Computed values

* monoclinic hafnium oxide (P21/c), complex of In on the Hf site and Nb on the Hf site, charge -1, spin 1/2, about C1 symmetry, nucleus: Hf with 7 O at 2.04 to 2.24 Å, 4.05 Å from the atom with the most spin: DD-PBE0 on HSE06 geometries (remark: hardly checked against measurements for such a metal; the isotropic part lacks core polarization) ¹⁷⁷Hf Fermi contact hyperfine interaction 4.92 MHz, ¹⁷⁷Hf dipolar HFC A_dip (A∥ = A_iso + 2A_dip) 0.51 MHz